compound & space group & method & remark & result \\
\hline
Nb2SeS2 & C2/c & r²SCAN+rVV10 & - & largest atomic magnetic moment 1.10 Bohr magnetons; magnetisation μ0M 0.00 T; min(E_non-FM) − EFM -15 meV per magnetic atom \\
Ta2HfLu3Li2O11N & P1 & r2SCAN & - & shear modulus 70 GPa; modulus of elasticity in tension 182 GPa \\
Pd3Co2Fe & Cmmm & r2SCAN & - & V/N 13.4 A^3/atom \\
Cu3Si4CO12F2 & P-1 & r²SCAN+U+rVV10 & - & shear modulus 28 GPa; modulus of elasticity in tension 71 GPa \\
Pd2Mn2B & Cmmm & r2SCAN & - & V/N 13.9 A^3/atom \\
MnCrTiC(110) slab & P4/nmm & r2SCAN & - & workfunction 4.49 eV \\
Co3VTi2H5 & P4/nmm & r2SCAN & the magnetic order is undecided & magnetic moment per atom 0.50 Bohr magnetons per atom \\
ZrSc2O5 & P-1 & r2SCAN & - & crystallographic density Dx 4.63 g/cm3; energy above the lowest-energy combination of other phases 24 meV atom⁻¹; crystal binding energy relative to isolated atoms 7.28 eV/atom \\